Computed values

Calculations on Ga2GeO5 (R-3m) with r²SCAN yield a net magnetization of 0.00 μB/atom.

Calculations on NaCo2F6 (P312) with r2SCAN+U yield a shear modulus of 21 GPa and a Young's modulus of elasticity of 54 GPa.

With r2SCAN+rVV10, we obtain for Cr2WSe5 (C2/m) a highest magnetic moment on any atom of 2.97 μB, a saturation magnetic polarisation J_s of 0.00 T, an abs(P(E_F)) of 0.00 % and an energy by which FM order is favored over the best competing order of -6 meV per magnetic atom.

With derived from the RPA on the spins' coupling (on r2SCAN+U's orbitals), we obtain for ZnFeOCl3 (Pmmn) an energy gain of the best antiparallel spin arrangement over parallel alignment in the random phase approximation of 132 meV per magnetic atom.

Calculations on K3MnGa2O6(OH)4 (C2) with r²SCAN yield a bulk modulus B_0 of 23 GPa.

Calculations on SnVO3F (P21) with r2SCAN+rVV10 yield an E_f of -2.47 eV atom⁻¹.

With the RPA on the volume (on r2SCAN's orbitals), we obtain for K2Nb3SbO11 (P-1) a volume in the random-phase approximation of 12.43 A^3/atom.

With r²SCAN, we obtain for Tm2B31C4 (P-3m1) (remark: 4f moments left out) a net magnetization of 0.00 μB/atom.

With r²SCAN, we obtain for the (01-12) surface of MgGaCl3 (R-3c) (remark: perhaps lowered by a distortion) a specific surface energy of 0.25 J m⁻².

With r²SCAN, we obtain for ScTcO4 (I41md) (remark: not an altermagnet) a degree of spin polarisation of a current flowing in the best direction of 0.00 %, a maximum altermagnetic spin splitting of 0.00 eV and a mean altermagnetic spin-splitting energy ⟨ΔE⟩ of 0.000 eV.

With r2SCAN+rVV10, we obtain for a Fr3KPt2BiSb3(10-1) slab (P21/m) a specific surface energy of 0.27 J m⁻².

With r²SCAN, we obtain for Hf2ZrWN6 (Pmm2) a bulk modulus B_0 of 280 GPa.